First-principles data

According to r²SCAN, triclinic Ba2As2O7 (barium pyroarsenate) (space group P-1, #2) has a bulk modulus B0 of 45 GPa. According to r²SCAN, trigonal AgScSe2 (space group P-3m1, #164) has a formation energy per atom of -1.28 eV per atom. According to r²SCAN, Sc2ZrN2 (space group Immm) has a formation energy per atom of -1.67 eV per atom. At the HSE level, orthorhombic CdAlSbTe (space group Pmn21, #31) shows an ε(0) of 11.0. At the r²SCAN level, monoclinic AlTi2O5 (space group C2/m, #12) (remark: the magnetic order is undecided) shows a max. atomic moment of 0.37 μ_B, a net magnetization of 0.13 T, an unsigned degree of spin polarisation at EF of 100 % and a FM stabilisation energy against the most favourable competing order of 4 meV per magnetic atom. At the HSE level, pseudobrookite Ga2TiO5 shows a theoretical minimum direct energy gap of 4.73 eV and a theoretical energy gap including spin-orbit interaction of 4.65 eV. At the at 0 K, r2SCAN level, tetragonal LiHgPO4 (space group P-421m, #113) shows a maximum clamped Pockels coefficient r^S of 2.62 pm/V, a maximum ratio of clamped n³r to the dielectric constant in the field direction of 1.79 pm/V and a constant-strain EO figure of merit n³r in the most favorable direction of 15.2 pm/V. At the Boltzmann equation in r2SCAN level, monoclinic SrCaCoN2 (space group C2/m, #12) (remark: without scattering by spins) shows a κph anisotropy ratio (max/min, 300 K, r2SCAN-BTE) of 1.31, a κ_lat along the lowest-conductivity axis (T = 300 K, BTE, r²SCAN) of 3.96 W/(m K) and a κl,avg at T = 300 K (r²SCAN) of 4.53 W/(m K).